DFT results

silyl-transfer reaction Nb(CH3)3Cl2 + Si2H6 → Nb(SiH3)(CH3)3Cl + SiH3Cl in the gas phase / ωB97X-D3(BJ) / Nb-Si distance (new bond, first product): 2.56 Å / BO_Mayer(Nb–Si) of the new bond in product 1: 0.96 / q_Hirshfeld(Nb) in product 1: 0.69 e / length of the new silicon–chlorine bond in the second reaction product: 2.05 Å / MBO of the newly formed Si–Cl bond in product 2: 1.13 / Hirshfeld (stockholder) charge on the second product's Si atom: 0.34 e
silyl-transfer reaction Nb(CH3O)5 + Si2H6 → Nb(CH3O)4(SiH3) + SiH3OCH3 in the gas phase / ωB97X-D3(BJ) / Nb-Si distance (new bond, first product): 2.61 Å / BO_Mayer(Nb–Si) of the new bond in product 1: 0.94 / q_Hirshfeld(Nb) in product 1: 0.85 e / length of the new silicon–oxygen bond in the second reaction product: 1.65 Å / MBO of the newly formed Si–O bond in product 2: 1.13 / Hirshfeld (stockholder) charge on the second product's Si atom: 0.38 e